Calculated properties

compound	symmetry	case	theory	result
MnZrO4	P2/c, No. 13	-	HSE06 hybrid DFT	theoretical band-gap energy 3.1 eV
Hf3WC4	R-3m, No. 166	-	r2SCAN meta-GGA	theoretical band-gap energy 0.0 eV
(SF6)(F2)	R-3, No. 148	(01-12) facet	r2SCAN+rVV10	surface energy σ 0.1 J/m^2
Ta3Ru8Al5	I4/mmm	(103) surface	r2SCAN meta-GGA	surface energy σ 2.9 J/m^2